Calculated properties

- W-doped Al at 600 K: r²SCAN volume misfit of the solute atom -2.80 Å3
- Re in Al at 600 K: r²SCAN volume misfit of the solute atom -6.20 Å3